{"compound": "UVCl6", "space_group": "C2/m", "method": "r2SCAN+U+rVV10", "per-atom electron population of the occupied U(6d) states": 2.1, "per-atom electron population of the occupied U(5f) states": 2.8, "centre of gravity of the occupied U 5f states with respect to the top of the valence band [eV]": -0.81, "per-atom electron population of the occupied V(3d) states": 3.6, "centre of gravity of the occupied V 3d states with respect to the top of the valence band [eV]": -1.02, "per-atom electron population of the occupied Cl(3p) states": 5.3}
{"compound": "Sr2LaBiO6", "space_group": "P21/c", "method": "r2SCAN meta-GGA", "per-atom electron population of the occupied Bi(6p) states": 1.1, "centre of gravity of the occupied Bi 6p states with respect to the top of the valence band [eV]": -3.35, "per-atom electron population of the occupied O(2p) states": 5.0, "centre of gravity of the occupied O 2p states with respect to the top of the valence band [eV]": -1.31}
{"compound": "KTi5Se8", "space_group": "C2/m", "method": "r2SCAN meta-GGA", "per-atom electron population of the occupied K(3p) states": 6.0, "occupied K 3p band centre relative to E_F [eV]": -15.15, "per-atom electron population of the occupied Ti(3d) states": 2.8, "occupied Ti 3d band centre relative to E_F [eV]": -2.58, "per-atom electron population of the occupied Se(4p) states": 4.7, "occupied Se 4p band centre relative to E_F [eV]": -3.67}
{"compound": "Mg(HF2)2", "space_group": "Fddd", "method": "r2SCAN meta-GGA", "per-atom electron population of the occupied H(1s) states": 0.3, "centre of gravity of the occupied H 1s states with respect to the top of the valence band [eV]": -5.58, "per-atom electron population of the occupied F(2p) states": 5.7, "centre of gravity of the occupied F 2p states with respect to the top of the valence band [eV]": -1.77}
{"compound": "ordered Mg0.5Hg0.5Te", "space_group": "R3m", "method": "r2SCAN+rVV10", "per-atom electron population of the occupied Hg(5d) states": 10, "centre of gravity of the occupied Hg 5d states with respect to the top of the valence band [eV]": -6.69, "per-atom electron population of the occupied Te(5s) states": 1.9, "centre of gravity of the occupied Te 5s states with respect to the top of the valence band [eV]": -10.89, "per-atom electron population of the occupied Te(5p) states": 5.1, "centre of gravity of the occupied Te 5p states with respect to the top of the valence band [eV]": -2.06}
{"compound": "MoCoP2", "space_group": "Pnma", "method": "r2SCAN meta-GGA", "per-atom electron population of the occupied Mo(4d) states": 5.5, "occupied Mo 4d band centre relative to E_F [eV]": -3.69, "per-atom electron population of the occupied Co(3d) states": 8.0, "occupied Co 3d band centre relative to E_F [eV]": -2.53, "per-atom electron population of the occupied P(3p) states": 3.4, "occupied P 3p band centre relative to E_F [eV]": -5.24}
{"compound": "Mg16TaAl12", "space_group": "I-43m", "method": "r2SCAN meta-GGA", "per-atom electron population of the occupied Ta(5d) states": 4.3, "occupied Ta 5d band centre relative to E_F [eV]": -2.01, "per-atom electron population of the occupied Al(3p) states": 3.0, "occupied Al 3p band centre relative to E_F [eV]": -3.43}
{"compound": "Ta4MoMn", "space_group": "P4/mmm", "method": "r2SCAN meta-GGA", "per-atom electron population of the occupied Ta(5d) states": 4.0, "occupied Ta 5d band centre relative to E_F [eV]": -2.13, "per-atom electron population of the occupied Mo(4d) states": 5.4, "occupied Mo 4d band centre relative to E_F [eV]": -2.02, "per-atom electron population of the occupied Mn(3d) states": 5.9, "occupied Mn 3d band centre relative to E_F [eV]": -1.65}